Simulation summary

According to r2SCAN+rVV10, an unsupported 8-cation-layer (011) slab cleaved from ferroelectric o-ZrO2 (Pca21) (polar axis: c, biaxial strain: +3%, adsorbates: none, face labels: by as-cut polarization) (remark: not checked against measurements; the film left that phase as it relaxed, and what it became depends on the search) has an average cation Bader charge in cation layer 7 (counted from the positive polar surface) of 2.64 e and an average cation Bader charge in cation layer 8 (counted from the positive polar surface) of 2.62 e. According to r2SCAN+rVV10, an unsupported 8-cation-layer (101) slab cleaved from ferroelectric o-Hf0.5Zr0.5O2 (Pca21) (Ps along c, interleaved Hf and Zr atomic layers, H⁺(ads) on the negative surface and OH⁻(ads) on the positive, 2 each per 37 Å² cell) (remark: not checked against measurements; it may have no barrier to the lower form; only metastable) has an average cation Bader charge in cation layer 7 (counted from the positive polar surface) of 2.64 e and an average cation Bader charge in cation layer 8 (counted from the positive polar surface) of 2.60 e.